Simulation summary

CoPt₃Al₁₂ (P4/mmm, #123) by WC → electronic DOS in a window of about ±0.4 eV centered on the Fermi energy 0.403 states/eV per atom
V₃WSi₂C₆ (P3m1, #156), P3m1 ordered phase, 8% dissimilar pairs by rMS-RPBEl (remark: doubtful: the average over energy may be far from the value at the Fermi level itself, and can even change the other way) → electronic DOS in a window of about ±0.4 eV centered on the Fermi energy 0.464 states/eV per atom
TaAg₃Al₂ (P6₃/mmc, #194), using the TaCu₃Al₂ cell parameters by HSE06 → electronic DOS in a window of about ±0.4 eV centered on the Fermi energy 0.304 states/eV per atom
Pt₃Ge (I4/mcm, #140), P = 9 GPa by WC (remark: doubtful: the average over energy may be far from the value at the Fermi level itself, and can even change the other way) → electronic DOS in a window of about ±0.4 eV centered on the Fermi energy 0.345 states/eV per atom